Computed values

Calculations on Sn2Ge3C in Cm with DFT-HSE06 yield a volume per atom of 22.0 A^3/atom.
With r2SCAN+rVV10, we obtain for ScCaP in P4/nmm a volume per atom of 21.8 A^3/atom.
With DFT-PBEsol, we obtain for Zn4BeS4Te in R3m a volume per atom of 19.8 A^3/atom.
With DFT-PBEsol, we obtain for AlZnV4N2 in P-6m2 a volume per atom of 11.4 A^3/atom.
With PET-OMat-S (machine-learned potential), we obtain for In4GaN5 in C2/m a volume per atom of 12.4 A^3/atom.
Calculations on Bi2LuLa5O6 in Cm with DFT-PBEsol yield a volume per atom of 21.2 A^3/atom.
Calculations on Mg2C3 in C2/m with DFT-PBEsol yield a volume per atom of 10.8 A^3/atom.
With DFT-HSE06, we obtain for In2ZnNb in P4/mmm a volume per atom of 18.8 A^3/atom.